Calculated properties

Crystal	Symmetry	Theory	Result
orthorhombic AgCsSiAs2	Cmme	HSE06 hybrid DFT	calculated least direct gap 1.10 eV; calculated band gap with spin-orbit coupling 1.10 eV
tetragonal InCaSe2	P4/mmm	r2SCAN+rVV10	daylight through a 10 nm film 81 %; width of hyperbolic range 0.24 eV; mean interband ε2 from 800 to 2500 nm 0.00
monoclinic YCa2LiSe4	P2/m	r2SCAN meta-GGA	hole mass (along [101]) 0.86 m_e; hole mass (along b) 0.92 m_e; hole mass (along [10−1]) 1.0 m_e
Zr3RhGa5	P-62m	r2SCAN meta-GGA	electrons per atom (filled shells, Ga 4p) 2.3; band centre from the Fermi level (filled shells, Ga 4p) -3.69 eV
tetragonal Al5Sc4Ba	P4/mmm	r2SCAN meta-GGA	colour CIELAB (L*) 81; colour CIELAB (a*) 0.00; colour CIELAB (b*) 2; colour CIELAB (C*) 2
rhombohedral RuTlCl6	R-3m	r2SCAN+rVV10	energy above hull 38 meV/atom; cohesive energy 2.98 eV/atom; density 4.24 g/cm³; formation energy with spin-orbit coupling -0.845 eV/atom
triclinic C15H19ClN2OS	P-1	r2SCAN+rVV10	mean Bader basin volume (C) 8.9 Å³; mean Bader basin volume (H) 6.3 Å³; mean Bader basin volume (O) 18.8 Å³; mean Bader basin volume (N) 11.7 Å³; mean Bader basin volume (S) 30.4 Å³; mean Bader basin volume (Cl) 31.9 Å³
monoclinic BiLa3PO	P2_1/m	r2SCAN+rVV10	field gradient Vzz (O) 0.40 ×10²¹ V/m²; field gradient's asymmetry (O) 0.27; quadrupole coupling size (O) 0.250 MHz; highest NQR line (O) 0.074 MHz
monoclinic ZnPt2Ca2	C2/c	r2SCAN meta-GGA	width of hyperbolic range 0.00 eV; mean interband ε2 from 800 to 2500 nm 32
hexagonal LaCO3F	P-62m	r2SCAN meta-GGA	elastic constant (C11) 164 GPa; elastic constant (C12) 94.9 GPa; elastic constant (C13) 59.9 GPa; elastic constant (C33) 274 GPa; elastic constant (C44) 37.4 GPa
triclinic Zr3BiF15	P-1	r2SCAN meta-GGA	hole mass (at 15° from [1−10]) 4.1 m_e; hole mass (at 15° from [110]) 5.9 m_e
CaScMg2Pd4	R-3m	r2SCAN meta-GGA	formation energy -0.73 eV per atom
GaVS2	P-6m2	r2SCAN meta-GGA	states at the Fermi level 0.42 per eV per atom
CuNiRhF6	P42nm	r2SCAN+U	electron density of states mass 7.9 m_e; effective density of conduction states at 300 K 5.6e+20 per cm³; distance to the next conduction band of its spin 0.00 eV; distance to the conduction bottom of the other spin 0.57 eV; hole mass 7.3 m_e; hole density of states mass 11 m_e
monoclinic Zn2NiSr2	C2/m	r2SCAN meta-GGA	plasma frequency 3.19 eV; rms Fermi velocity 3.81 ×10⁵ m/s; resistivity times mean free path 20.3 ×10⁻¹⁶ Ω m²; lowest plasma frequency 2.62 eV; highest plasma frequency 3.62 eV; resistivity times mean free path along best axis 16.1 ×10⁻¹⁶ Ω m²
tetragonal Sn3Ni4MgLa2	P-4m2	r2SCAN meta-GGA	reflectance (450 nm) 42 %; reflectance (550 nm) 45 %; reflectance (633 nm) 50 %; reflectance (650 nm) 52 %